Calculated properties

DFT-HSE06 predicts that a near-interface Si_C defect in SiO₂/4H-SiC(112̄0) (4H-SiC side of interface 2, depth 2.0 Å, site with 4 Si neighbors) (remark: one site in one model; one charge is only metastable; this method missed its lab check) has an E_vert(-1 → 0) − E_V in 4H-SiC of 2.63 eV, an E_rel (q: -1 → 0, after the vertical transition) of 0.66 eV and a mass-weighted displacement ΔQ between charge states 0 and -1 of 1.9 amu^½ Å.